{"formula": "Si", "sg": "Fd-3m", "case": "interstitial Cu at the 90° Shockley partial, Burgers vector 1/6⟨112⟩, line along ⟨110⟩, glide plane (111), core structure: glide set, with the double-period reconstruction, one defect per 15.4 Å of line", "xc": "HSE06 on r2SCAN geometries", "remark": "the same calculation in r2SCAN missed its lab check", "binding energy to the dislocation (positive if they attract, charge +1) [eV]": 0.38}
{"formula": "hexagonal gallium(III) nitride", "sg": "P6₃mc", "case": "substitutional Mn on the Ga site at a mixed-type threading dislocation with b = a + c, slip vector 1/3⟨11-23⟩, slip plane (11̄00), line sense [0001], minimum-energy core found, single defect in a cell 10.4 Å long along the line", "xc": "r2SCAN", "remark": "this method missed its lab check in Si; may not be converged with the cell's size; the clean core glided as it trapped holes", "binding energy to the dislocation (positive if they attract, Fermi level 0.5 eV above the valence band) [eV]": 2.37, "binding energy to the dislocation (positive if they attract, Fermi level 1.99 eV above the valence band) [eV]": 1.25}
{"formula": "cubic molybdenum", "sg": "Im3̄m", "case": "titanium on the molybdenum site at a pure edge dislocation with Burgers vector along ⟨100⟩, ⟨100⟩(011) slip system, dislocation line along ⟨011⟩, one defect every 8.9 Å along the dislocation", "xc": "RPBE on PBEsol geometries", "remark": "the same calculation in r2SCAN missed its lab check in other metals", "binding energy to the dislocation (positive if they attract) [eV]": 0.06}
{"formula": "cubic metallic rhodium", "sg": "Fm3̄m", "case": "Sb solute substituting for Rh at the 60° dislocation with Burgers vector 1/2⟨110⟩, slip vector 1/2⟨110⟩ on (111), line sense along ⟨110⟩, one defect per 8.0 Å of dislocation length", "xc": "r2SCAN on PBEsol geometries", "remark": "this method missed its lab check in other metals", "binding energy to the dislocation (positive if they attract) [eV]": 0.58}
{"formula": "cubic copper", "sg": "Fm3̄m", "case": "Cl interstitial at the 1/2⟨110⟩ edge dislocation, slip vector 1/2⟨110⟩ on (111), line sense along ⟨112⟩, one defect per 8.7 Å of dislocation length", "xc": "r2SCAN on PBEsol geometries", "remark": "this method missed its lab check", "binding energy to the dislocation (positive if they attract) [eV]": 2.02}
{"formula": "cubic aluminium", "sg": "Fm3̄m", "case": "N interstitial at the 1/2⟨110⟩ edge dislocation, slip vector 1/2⟨110⟩ on (111), line sense along ⟨112⟩, one defect per 9.8 Å of dislocation length", "xc": "RPBE on PBEsol geometries", "remark": "the same calculation in r2SCAN missed its lab check", "binding energy to the dislocation (positive if they attract) [eV]": 0.32}
{"formula": "cubic gallium(III) arsenide", "sg": "F4̄3m", "case": "interstitial Cu at the core of the pure-edge Lomer dislocation with As core atoms, Burgers vector 1/2⟨110⟩, line along ⟨110⟩, glide plane (001), core structure: 5/7 ring, one defect per 16.0 Å of line", "xc": "r2SCAN", "remark": "this method missed its lab check in Si; the clean dislocation would itself be charged; includes the potential of a charged line, which depends on the cell; the crystal between the cell's cores is strongly sheared", "binding energy to the dislocation (positive if they attract, Fermi level 47% of the way up the gap, charge -1 at the core and +1 in the bulk) [eV]": 0.42}
{"formula": "hexagonal carborundum", "sg": "P6₃mc", "case": "Si-site Ti impurity at the basal 90° Shockley partial dislocation with C core, 4H polytype, Burgers vector 1/3⟨1-100⟩, line along ⟨11-20⟩, glide plane (0001), core structure: glide set, with the double-period reconstruction, one defect per 12.3 Å of line", "xc": "r2SCAN", "remark": "this method missed its lab check in Si", "binding energy to the dislocation (positive if they attract, charge 0) [eV]": 0.74}
{"formula": "cubic germanium", "sg": "Fd3̄m", "case": "Ni substituting for Ge at the 30° Shockley partial, Burgers vector 1/6⟨112⟩, line along ⟨110⟩, glide plane (111), core structure: glide set, with its core atoms paired along the line, one defect per 16.1 Å of line", "xc": "r2SCAN", "remark": "this method missed its lab check in Si", "binding energy to the dislocation (positive if they attract, Fermi level at mid-gap, charge -2 at the core and -1 in the bulk) [eV]": 0.72, "binding energy to the dislocation (positive if they attract, charge 0) [eV]": 0.78, "binding energy to the dislocation (positive if they attract, charge -1) [eV]": 0.79, "binding energy to the dislocation (positive if they attract, charge -2) [eV]": 0.93}